When HfO2 (phase not stated) is measured, the electronic permittivity is 4 (refractive index squared) and the refractive index is 1.95 (infrared). Within DFT (PBE), cubic HfO2 is found to have a lowest Γ-point phonon frequency excluding acoustic modes (imaginary reported as negative) of 224.9 cm⁻¹, an average high-frequency dielectric constant of 5.249, a static refractive index n(0) averaged over directions of 2.291 and an extraordinary minus ordinary refractive index of 0.000.
Within DFT (PBE), SrCaSn2O6 (I-42m, No. 121) is found to have a lowest Γ-point phonon frequency excluding acoustic modes (imaginary reported as negative) of -141.7 cm⁻¹.
Within PW91, WO3 (P4/nmm, No. 129) (uniaxial strain ∥ [001]: +1.5%) is found to have a lowest Γ-point phonon frequency excluding acoustic modes (imaginary reported as negative) of -130.4 cm⁻¹.
SrAl2HfO6 (P4/mmm, No. 123) was studied in SevenNet-l3i5 (machine-learned potential), where its lowest Γ-point phonon frequency excluding acoustic modes (imaginary reported as negative) equals -210.3 cm⁻¹.
Within PET-OMat-S (machine-learned potential), Ni4PtGe3 (Pm) is found to have a lowest Γ-point phonon frequency excluding acoustic modes (imaginary reported as negative) of 69.06 cm⁻¹.
SiGe (P3m1, No. 156) was studied in DFT (PBEsol), where its lowest Γ-point phonon frequency excluding acoustic modes (imaginary reported as negative) equals 63.45 cm⁻¹.
ZrTa6C7 (R-3m, No. 166) was studied in DFT (PBEsol), where its lowest Γ-point phonon frequency excluding acoustic modes (imaginary reported as negative) equals 71.87 cm⁻¹.
L12 LiAl3 (+6.75% shear deformation between [001] and [110]) was studied in rev-vdW-DF2, where its lowest Γ-point phonon frequency excluding acoustic modes (imaginary reported as negative) equals 184.4 cm⁻¹.